Computed values

a-SiO₂ with a surface OH coverage of 4.1 per nm², reaction O-H* + MoCl5 → O-MoCl4* + HCl at a full inhibitor layer of butanoic acid (bound by nPrCOOH + OH* → C4H7O2* + H2O; 3.4 per nm²), less one molecule per cell,, 10 Pa gas pressure, 1.45 nm² cell
functional: transition-state theory on optB88-vdW//r2SCAN+rVV10
remark: not checked against measurements; an unconfirmed saddle; one patch of a glass that a learned potential made; the slab has a lower form; with estimated vibrations
Arrhenius activation energy for reaction from the adsorbed state (400 °C): 0.95 eV
log10 of the forward rate constant from the adsorbed state (s⁻¹) at 400 °C: 6.1
log10 of the reaction probability per impingement at T = 400 °C: -2.1